Simulation summary

Calculations on a neutral Al vacancy in WAlB in Cmcm with r2SCAN with the RPA's correction yield a formation energy of a neutral Al vacancy including the random phase approximation correction of 0.66 eV. With r2SCAN with the RPA's correction, we obtain for a neutral Al vacancy in Ni₂AlB₂ in Cmmm a formation energy of a neutral Al vacancy including the random phase approximation correction of 0.91 eV.